Simulation summary

| formula | symmetry | system | method | remark | result | experiment |
|---|---|---|---|---|---|---|
| Hf2TiC3 | P-3m1 | neutral point defect V(Hf) (site 2 of 2), 48-atom cell | DFT-PBEsol | - | mean density of states in a window of roughly ±0.4 eV centred on E_F 0.261 states/eV per atom | - |
| SrMgPt2Zn | I-4m2 | Ca substituting for Sr, 1 in 5 | DFT-PBEsol | - | energy of substitution 0.0 eV | - |
| Cu2ZrTe3 | C2/m | point defect Bi(Te) (next to 2 Cu and 2 Zr), 1 in 12 | DFT-PBEsol | doubtful: it relaxed to a cell whose proportions differ from the given one's by over 8% | energy of substitution 1.5 eV | - |
| YRu6As4 | P-6m2 | - | r2SCAN+D3(BJ) | doubtful: the average over energy may be far from the value at the Fermi level itself, and can even change the other way | mean density of states in a window of roughly ±0.4 eV centred on E_F 0.504 states/eV per atom | - |
| La3Y5S8 | R-3m | Te substituting for S (next to 2 La and 4 Y), 1 in 16 | hybrid DFT (HSE06) | - | mean density of states in a window of roughly ±0.4 eV centred on E_F 0.372 states/eV per atom | - |
| MnIr4 | I4/m | (110) face, 8.5 Å film | PBEsol+SOC | not the ground state | workfunction 5.2 eV | - |
| Pb7SnS6Se2 | P-1 | - | DFT (LDA) | - | calculated highest occupied to lowest unoccupied eigenvalue gap 0.137 eV; calculated largest gap near E_F 0.228 eV | - |
| BaScAuTe3 | P21/m | (010) surface, 13.0 Å film | rev-vdW-DF2 | doubtful: it includes the strain energy of another functional's geometry | E_surf 0.5 J/m^2 | - |
| Zr5ZnSn3 | P6_3/mcm | point defect Au(Zn), 1 in 4 | r2SCAN+SOC | doubtful: it includes the strain energy of another functional's geometry | energy of substitution -0.1 eV | - |
| Pt2PdGe4 | R-3m | - | DFT-PBEsol | - | average volume per atom 17 A^3/atom | - |
| hexagonal gadolinium oxide | P-3m1 | (11-20) face, 3.7 Å film | DFT (r2SCAN) | doubtful: it includes the strain energy of another functional's geometry | E_surf 1.2 J/m^2 | - |
| tetragonal bismuth oxybromide | - | - | r2SCAN+D3(BJ) | - | lattice parameter a 3.923 Å; c 8.166 Å | a = 3.92, c = 8.09 Å (PbFCl type) |